PET-MAD-S 1.6+D3(BJ) (machine-learned potential) run on Mo4S3Se5 (P3m1), P3m1 order with 30% unlike pairs finished: energy relative to the P3m1 order with 15% unlike pairs = -1.607 meV/atom